DFT results

We ran PBEsol on Sc4GaC2Bi (P-6m2, no. 187) (using the Sc4GaC2Sb cell parameters) and found that its elastic stiffness coefficient c33 is 192.6 GPa, its elastic stiffness coefficient c44 is 55.56 GPa, its νH is 0.248, its longitudinal sound velocity vl (polycrystalline) is 5.747 km s⁻¹, its polycrystalline transverse sound velocity is 3.328 km s⁻¹ and its elastic Debye temperature θD is 426.8 K.

When Na2ZrF6 (P-31m) is calculated with PET-MAD-S 1.6 (machine-learned potential), the G_VRH is 23.85 GPa, the modulus of elasticity (Hill average) is 61.39 GPa, the elastic stiffness coefficient c11 is 68.09 GPa, the elastic stiffness coefficient c12 is 30.13 GPa, the elastic stiffness coefficient c13 is 41.06 GPa and the elastic stiffness coefficient c33 is 75.29 GPa.

We ran HSE06 on potassium iron fluoride (KFeF6) (R-3, no. 148) and found that its computed electronic band gap is 3.44 eV.

We ran HSE06 on the Nb-Mn-Ga compound NbMnGa (P63/mmc, no. 194) (remark: doubtful) and found that its electron spin polarization in an energy window around EF is 4.25 %.

We ran HSE06 on gadolinium cobalt telluride (Gd6CoTe2) (P-62m, no. 189) (uniaxial strain ∥ [0001]: -1%) (remark: doubtful) and found that its max. atomic spin moment ms is 7.201 Bohr magnetons.

We ran MACE-MPA-0 (machine-learned potential) on silver gold bismuth oxide (AgAu3Bi4O8) (R-3m, no. 166) and found that its G_VRH is 19.09 GPa, its modulus of elasticity (Hill average) is 52.96 GPa, its elastic stiffness coefficient c11 is 96.58 GPa, its elastic stiffness coefficient c12 is 51.01 GPa, its elastic stiffness coefficient c13 is 67.30 GPa and its elastic stiffness coefficient c33 is 181.7 GPa.

When Au2CdSiSe2Te2 (Fmm2, no. 42) is calculated with PBEsol, the heat of formation is -0.12 eV/atom.

When the Pd-Ni compound Pd3Ni2 (C2/c, no. 15) (spin-polarized, FM) is calculated with HSE06, the computed electronic band gap is 0.00 eV.

We ran HSE03 on ScHI2 (R3m, no. 160) and found that its computed lowest direct bandgap is 3.128 eV and its hole effective mass (harmonic mean over directions) is 0.942 m_0.

We ran PBEsol+SOC on the Co-Ni compound CoNi4 (I4/mmm, no. 139) and found that its computed electronic band gap is 0.00 eV.

We ran rVV10 on tin(II) selenide (SnSe) (P21/m, no. 11) (uniaxial strain ∥ [100]: -2%) and found that its computed lowest direct bandgap is 0.451 eV. Measurements on unstrained SnSe (Pnma) find a smallest direct gap of 1.3 eV (bulk).

We ran r2SCAN on the Ta-Ag-Ni compound Ta2Ag9Ni (I4/mmm, no. 139) (I4/mmm configuration, 56% heteroatomic pairs) and found that its heat of formation is 0.34 eV/atom.